DFT results

DFT (r2SCAN) run on Pt2GaAl2Ge (space group Pnma) finished: density = 9.43 g/cm³, energy above competing phases = 49 meV/atom, cohesive energy = 4.95 eV/atom, states at Fermi level = 0.34 per eV per atom
DFT-PBEsol run on In2Ti9N8 (space group R-3m, #166) finished: density = 6.17 g/cm³, energy above competing phases = 46 meV/atom, states at Fermi level = 0.52 per eV per atom